Calculated properties

Mg2MnO6W (R3, rhombohedral)
functional: Boltzmann equation in r2SCAN+U
remark: without scattering by spins
r2SCAN+U Boltzmann-transport phonon thermal conductivity anisotropy factor (highest/lowest direction) at T = 300 K: 1.03
smallest principal value of the lattice thermal conductivity tensor at 300 K from the Boltzmann transport equation with r²SCAN+U: 5.90 W m⁻¹ K⁻¹
r2SCAN+U direction-averaged lattice thermal conductivity κ_L at 300 K: 6.03 W m⁻¹ K⁻¹

FeGaMgO4 (Imma, orthorhombic)
functional: Boltzmann equation in r2SCAN+U
remark: without scattering by spins
r2SCAN+U Boltzmann-transport phonon thermal conductivity anisotropy factor (highest/lowest direction) at T = 300 K: 1.04
smallest principal value of the lattice thermal conductivity tensor at 300 K from the Boltzmann transport equation with r²SCAN+U: 20.69 W m⁻¹ K⁻¹
r2SCAN+U direction-averaged lattice thermal conductivity κ_L at 300 K: 21.05 W m⁻¹ K⁻¹

NiO6Sb2Tc (C2/c, monoclinic)
functional: Boltzmann equation in r2SCAN+U
remark: without scattering by spins
r2SCAN+U Boltzmann-transport phonon thermal conductivity anisotropy factor (highest/lowest direction) at T = 300 K: 1.28
smallest principal value of the lattice thermal conductivity tensor at 300 K from the Boltzmann transport equation with r²SCAN+U: 4.28 W m⁻¹ K⁻¹
r2SCAN+U direction-averaged lattice thermal conductivity κ_L at 300 K: 4.76 W m⁻¹ K⁻¹

CuGa5O8 (F-43m, cubic)
functional: Boltzmann equation in r2SCAN+U
remark: without scattering by electrons
r2SCAN+U Boltzmann-transport phonon thermal conductivity anisotropy factor (highest/lowest direction) at T = 300 K: 1.00
smallest principal value of the lattice thermal conductivity tensor at 300 K from the Boltzmann transport equation with r²SCAN+U: 6.15 W m⁻¹ K⁻¹
r2SCAN+U direction-averaged lattice thermal conductivity κ_L at 300 K: 6.15 W m⁻¹ K⁻¹

CuF7SrZn (P2_1/c, monoclinic)
functional: Boltzmann equation in r2SCAN+U
remark: without scattering by spins
r2SCAN+U Boltzmann-transport phonon thermal conductivity anisotropy factor (highest/lowest direction) at T = 300 K: 1.27
smallest principal value of the lattice thermal conductivity tensor at 300 K from the Boltzmann transport equation with r²SCAN+U: 1.16 W m⁻¹ K⁻¹
r2SCAN+U direction-averaged lattice thermal conductivity κ_L at 300 K: 1.31 W m⁻¹ K⁻¹

HgMg6MnO8 (P4/mmm, tetragonal)
functional: Boltzmann equation in r2SCAN+U
remark: without scattering by spins
r2SCAN+U Boltzmann-transport phonon thermal conductivity anisotropy factor (highest/lowest direction) at T = 300 K: 1.64
smallest principal value of the lattice thermal conductivity tensor at 300 K from the Boltzmann transport equation with r²SCAN+U: 2.62 W m⁻¹ K⁻¹
orientation-averaged phonon thermal conductivity at T = 300 K from r²SCAN+U Boltzmann transport calculations: 3.74 W m⁻¹ K⁻¹
mean phonon thermal conductivity κ_ph at 300 K and 20 nm grain size calculated using r2SCAN with a Hubbard U correction: 2.73 W m⁻¹ K⁻¹

Cr2O(PO4) (C2/c)
functional: Boltzmann equation in r2SCAN+U
remark: without scattering by spins
r2SCAN+U Boltzmann-transport phonon thermal conductivity anisotropy factor (highest/lowest direction) at T = 300 K: 1.86
smallest principal value of the lattice thermal conductivity tensor at 300 K from the Boltzmann transport equation with r²SCAN+U: 5.03 W m⁻¹ K⁻¹
orientation-averaged phonon thermal conductivity at T = 300 K from r²SCAN+U Boltzmann transport calculations: 6.67 W m⁻¹ K⁻¹
mean phonon thermal conductivity κ_ph at 300 K and 50 nm grain size calculated using r2SCAN with a Hubbard U correction: 4.2 W m⁻¹ K⁻¹

Ni9O10Zn (P-1, triclinic)
functional: Boltzmann equation in r2SCAN+U
remark: without scattering by spins
r2SCAN+U Boltzmann-transport phonon thermal conductivity anisotropy factor (highest/lowest direction) at T = 300 K: 1.13
smallest principal value of the lattice thermal conductivity tensor at 300 K from the Boltzmann transport equation with r²SCAN+U: 19.70 W m⁻¹ K⁻¹
r2SCAN+U direction-averaged lattice thermal conductivity κ_L at 300 K: 21.0 W m⁻¹ K⁻¹

IKNiO6 (P312, trigonal)
functional: Boltzmann equation in r2SCAN+U
r2SCAN+U Boltzmann-transport phonon thermal conductivity anisotropy factor (highest/lowest direction) at T = 300 K: 8.05
smallest principal value of the lattice thermal conductivity tensor at 300 K from the Boltzmann transport equation with r²SCAN+U: 1.58 W m⁻¹ K⁻¹
r2SCAN+U average phonon linewidth-to-frequency ratio at 300 K: 1.0 %
orientation-averaged phonon thermal conductivity at T = 300 K from r²SCAN+U Boltzmann transport calculations: 9.01 W m⁻¹ K⁻¹

γ-Cu2O7V2
functional: Boltzmann equation in r2SCAN+U
remark: without scattering by spins
r2SCAN+U Boltzmann-transport phonon thermal conductivity anisotropy factor (highest/lowest direction) at T = 300 K: 1.69
smallest principal value of the lattice thermal conductivity tensor at 300 K from the Boltzmann transport equation with r²SCAN+U: 2.22 W m⁻¹ K⁻¹
r2SCAN+U direction-averaged lattice thermal conductivity κ_L at 300 K: 2.77 W m⁻¹ K⁻¹

Ga2O4V (Imma, orthorhombic)
functional: Boltzmann equation in r2SCAN+U
remark: without scattering by electrons or spins
r2SCAN+U Boltzmann-transport phonon thermal conductivity anisotropy factor (highest/lowest direction) at T = 300 K: 1.12
smallest principal value of the r2SCAN+U lattice thermal conductivity tensor at 300 K: 22.9 W m⁻¹ K⁻¹
orientation-averaged phonon thermal conductivity at T = 300 K from r²SCAN+U Boltzmann transport calculations: 23.83 W m⁻¹ K⁻¹

Gd2O15W4 (P2_1/c, monoclinic)
functional: Boltzmann equation in r2SCAN+U
remark: without scattering by spins
r2SCAN+U Boltzmann-transport phonon thermal conductivity anisotropy factor (highest/lowest direction) at T = 300 K: 1.53
smallest principal value of the lattice thermal conductivity tensor at 300 K from the Boltzmann transport equation with r²SCAN+U: 0.78 W m⁻¹ K⁻¹
r2SCAN+U direction-averaged lattice thermal conductivity κ_L at 300 K: 1.01 W m⁻¹ K⁻¹

Fe(SeO3)F (P21/c)
functional: Boltzmann equation in r2SCAN+U
remark: without scattering by spins
r2SCAN+U Boltzmann-transport phonon thermal conductivity anisotropy factor (highest/lowest direction) at T = 300 K: 1.48
smallest principal value of the lattice thermal conductivity tensor at 300 K from the Boltzmann transport equation with r²SCAN+U: 3.90 W m⁻¹ K⁻¹
r2SCAN+U direction-averaged lattice thermal conductivity κ_L at 300 K: 4.64 W m⁻¹ K⁻¹

MgMn3Cr8O16 (P-4m2)
functional: Boltzmann equation in r2SCAN+U
remark: without scattering by spins
r2SCAN+U Boltzmann-transport phonon thermal conductivity anisotropy factor (highest/lowest direction) at T = 300 K: 1.02
smallest principal value of the lattice thermal conductivity tensor at 300 K from the Boltzmann transport equation with r²SCAN+U: 31.37 W m⁻¹ K⁻¹
r2SCAN+U direction-averaged lattice thermal conductivity κ_L at 300 K: 31.8 W m⁻¹ K⁻¹

AsBiNiO5 (P-1, triclinic)
functional: Boltzmann equation in r2SCAN+U
remark: without scattering by spins
r2SCAN+U Boltzmann-transport phonon thermal conductivity anisotropy factor (highest/lowest direction) at T = 300 K: 1.39
smallest principal value of the lattice thermal conductivity tensor at 300 K from the Boltzmann transport equation with r²SCAN+U: 4.05 W m⁻¹ K⁻¹
r2SCAN+U direction-averaged lattice thermal conductivity κ_L at 300 K: 4.90 W m⁻¹ K⁻¹

Ca2CuO3 (Immm, orthorhombic)
functional: Boltzmann equation in r2SCAN+U
remark: without scattering by spins
r2SCAN+U Boltzmann-transport phonon thermal conductivity anisotropy factor (highest/lowest direction) at T = 300 K: 1.30
smallest principal value of the lattice thermal conductivity tensor at 300 K from the Boltzmann transport equation with r²SCAN+U: 8.74 W m⁻¹ K⁻¹
r2SCAN+U direction-averaged lattice thermal conductivity κ_L at 300 K: 9.70 W m⁻¹ K⁻¹

Ca2O3V (P-3m1, trigonal)
functional: Boltzmann equation in r2SCAN+U
remark: without scattering by spins
r2SCAN+U Boltzmann-transport phonon thermal conductivity anisotropy factor (highest/lowest direction) at T = 300 K: 1.11
smallest principal value of the r2SCAN+U lattice thermal conductivity tensor at 300 K: 24.2 W m⁻¹ K⁻¹
orientation-averaged phonon thermal conductivity at T = 300 K from r²SCAN+U Boltzmann transport calculations: 25.89 W m⁻¹ K⁻¹

CrGdO6Te (P-31c, trigonal)
functional: Boltzmann equation in r2SCAN+U
remark: without scattering by spins
r2SCAN+U Boltzmann-transport phonon thermal conductivity anisotropy factor (highest/lowest direction) at T = 300 K: 1.23
smallest principal value of the lattice thermal conductivity tensor at 300 K from the Boltzmann transport equation with r²SCAN+U: 8.90 W m⁻¹ K⁻¹
r2SCAN+U direction-averaged lattice thermal conductivity κ_L at 300 K: 10.24 W m⁻¹ K⁻¹

Gd2MoO6 (C2/c, monoclinic)
functional: Boltzmann equation in r2SCAN+U
remark: without scattering by spins
r2SCAN+U Boltzmann-transport phonon thermal conductivity anisotropy factor (highest/lowest direction) at T = 300 K: 1.42
smallest principal value of the lattice thermal conductivity tensor at 300 K from the Boltzmann transport equation with r²SCAN+U: 2.32 W m⁻¹ K⁻¹
orientation-averaged phonon thermal conductivity at T = 300 K from r²SCAN+U Boltzmann transport calculations: 2.70 W m⁻¹ K⁻¹
mean phonon thermal conductivity κ_ph at 300 K and 50 nm grain size calculated using r2SCAN with a Hubbard U correction: 1.9 W m⁻¹ K⁻¹

La5O12V2 (C2, monoclinic)
functional: Boltzmann equation in r2SCAN+U
remark: without scattering by spins
r2SCAN+U Boltzmann-transport phonon thermal conductivity anisotropy factor (highest/lowest direction) at T = 300 K: 1.33
smallest principal value of the lattice thermal conductivity tensor at 300 K from the Boltzmann transport equation with r²SCAN+U: 1.99 W m⁻¹ K⁻¹
r2SCAN+U direction-averaged lattice thermal conductivity κ_L at 300 K: 2.34 W m⁻¹ K⁻¹

Li4Mn3O8 (R-3m)
functional: Boltzmann equation in r2SCAN+U
remark: without scattering by spins
r2SCAN+U Boltzmann-transport phonon thermal conductivity anisotropy factor (highest/lowest direction) at T = 300 K: 2.96
smallest principal value of the lattice thermal conductivity tensor at 300 K from the Boltzmann transport equation with r²SCAN+U: 5.66 W m⁻¹ K⁻¹
r2SCAN+U direction-averaged lattice thermal conductivity κ_L at 300 K: 13.05 W m⁻¹ K⁻¹

CuO10P2Ti2 (P2_1/c, monoclinic)
functional: Boltzmann equation in r2SCAN+U
remark: without scattering by spins
r2SCAN+U Boltzmann-transport phonon thermal conductivity anisotropy factor (highest/lowest direction) at T = 300 K: 1.28
smallest principal value of the lattice thermal conductivity tensor at 300 K from the Boltzmann transport equation with r²SCAN+U: 2.93 W m⁻¹ K⁻¹
orientation-averaged phonon thermal conductivity at T = 300 K from r²SCAN+U Boltzmann transport calculations: 3.45 W m⁻¹ K⁻¹
mean phonon thermal conductivity κ_ph at 300 K and 20 nm grain size calculated using r2SCAN with a Hubbard U correction: 2.3 W m⁻¹ K⁻¹

K2CoV2O7 (P-421m)
functional: Boltzmann equation in r2SCAN+U
remark: without scattering by spins
r2SCAN+U Boltzmann-transport phonon thermal conductivity anisotropy factor (highest/lowest direction) at T = 300 K: 1.98
smallest principal value of the lattice thermal conductivity tensor at 300 K from the Boltzmann transport equation with r²SCAN+U: 0.60 W m⁻¹ K⁻¹
r2SCAN+U direction-averaged lattice thermal conductivity κ_L at 300 K: 1.00 W m⁻¹ K⁻¹

Bi2Fe4O9 (Pbam)
functional: Boltzmann equation in r2SCAN+U
remark: without scattering by spins
r2SCAN+U Boltzmann-transport phonon thermal conductivity anisotropy factor (highest/lowest direction) at T = 300 K: 1.34
smallest principal value of the lattice thermal conductivity tensor at 300 K from the Boltzmann transport equation with r²SCAN+U: 3.14 W m⁻¹ K⁻¹
r2SCAN+U direction-averaged lattice thermal conductivity κ_L at 300 K: 3.72 W m⁻¹ K⁻¹